Calculated properties

[HSE06 hybrid DFT] monoclinic Sn₈TiPb₂₃Te₃₂ (Cm, #8): calculated band gap Eg = 0.3 eV
[r2SCAN meta-GGA] Sc2BiTe (Pbcm), (210) surface: electron work function = 4.2 eV
[band alignment in G0W0 (on r2SCAN's bands)] (001)-oriented orthorhombic Ti₄BaO₉ surface (Pmmn, #59): ionisation potential of the most stable crystal face from one-shot GW = 8.43 eV, E_vac − E_CBM (G0W0, most stable face) = 3.74 eV
[r2SCAN+rVV10] orthorhombic Bi₃GeSe₆ (Cmc2₁, #36): bulk modulus B = 42 GPa